[Au(H2O)4]^3+ + SO4^2- = [Au(HSO4)(OH)(H2O)2]^+ + H2O (aqueous), ligand, in any protonation state: sulfate
functional: PBE0-D3(BJ)/SMD//B3LYP-D4 with no outer waters
remark: the same calculation in ωB97M-V/SMD missed its lab check; the method's mean absolute error on like measurements is 8.8 log units
log10 of the binding constant at 25 °C: 31.2